DFT results

[r2SCAN] CuAl2-type Ta₂Ni: worst-axis resistivity scaling figure of merit ρ0 × λ = 12.4 ×10⁻¹⁶ Ω m²
[HSE06] CrNpOS2 [C2/m]: calculated Eg (direct) = 1.01 eV
[r2SCAN] V₂WMn₃ [P4/mmm, tetragonal]: ε″ (interband, 3 eV) = 22, ε″ (interband, 5 eV) = 12
[r2SCAN] BaMg₄In [Cmcm, orthorhombic]: ε″ (interband, 3 eV) = 9.0, ε″ (interband, 5 eV) = 2.4
[r2SCAN] Ru₂SnGe [P4/mmm, tetragonal]: average volume per atom = 15.1 Å3/atom
[HSE06] SrZn₂MnF₈ [I-4, tetragonal]: calculated bandgap = 5.30 eV
[r2SCAN] Cs3LiHg2F9 [P-3m1]: mean combined spin moment of each Hg atom and the polarization it induces = 0.33 μB
[r2SCAN] YMnCuGe₂ [I-4m2, tetragonal]: unscreened free-carrier plasma energy ħω_p = 3.79 eV, smallest principal Drude plasma energy ħω_p = 3.65 eV, lowest-energy plasmon = 15.91 eV, αs (opaque sample) = 49 %, daylight transmittance of a 10 nm film = 29 %, width of the hyperbolic region = 0.00 eV
[r2SCAN] NdAlO₃ (neodymium aluminate) [R-3c, rhombohedral]: bulk-to-shear modulus ratio = 1.62, longitudinal wave velocity = 7.42 km/s, transverse acoustic velocity = 4.31 km/s, Debye-averaged speed of sound = 4.79 km/s, θD = 648 K, minimum lattice thermal conductivity κ_min = 1.8 W/m·K
[r2SCAN] Mo₂N₃ [Cm, monoclinic]: mean Bader charge on molybdenum atoms = 1.88 e, mean Bader charge on nitrogen atoms = -1.25 e
[r2SCAN] La₃Ag₂Au [P4/mmm, tetragonal]: color coordinate L* = 80, CIELAB a* = -11, CIELAB b* = 10, colour coordinate C* (CIELAB) = 15
[r2SCAN+U] NiInGaF₆ [P312, trigonal]: size of the In NMR quadrupolar coupling CQ = 56.8 MHz, maximum indium nuclear quadrupole resonance (NQR) frequency = 9.47 MHz, Vzz(Ga) = 1.04 ×10²¹ V/m², electric field gradient asymmetry η at the gallium nucleus = 0.00, size of the Ga NMR quadrupolar coupling CQ = 4.30 MHz, maximum gallium nuclear quadrupole resonance (NQR) frequency = 2.15 MHz